Na2H(OH) (space group No. 8) by GGA-PBEsol => magnetic moment 0.00 Bohr magnetons per atom
LiTaTeO6 (space group R3) by r2SCAN meta-GGA => magnetic moment 0.00 Bohr magnetons per atom
Ba2AcN2Cl (space group No. 8) by r²SCAN+rVV10 => lowest zone-center optical phonon frequency 30 1/cm, highest optical phonon frequency for q → 0 including the nonanalytic term 449 1/cm, average polar-mode frequency ⟨ω⟩ 37 1/cm
NaGeI3 (space group No. 161) by r²SCAN+rVV10 => average volume per atom 37.1 Å^3/atom